r²SCAN+rVV10 run on bare Ta(110), surface Ta atom (bonded to H and 10 Ta; level with the adsorbate-free surface's top heavy atom) beside reacted SiH2I2 (split into SiH (on Ta), H (on Ta) and 2 × I (on Ta)), coverage 0.81 per nm² (remark: other products may be lower) finished: Ta–H bond length = 2.00 angstrom, d_min(Ta–Ta) = 2.76 angstrom, longest Ta–Ta bond = 3.28 angstrom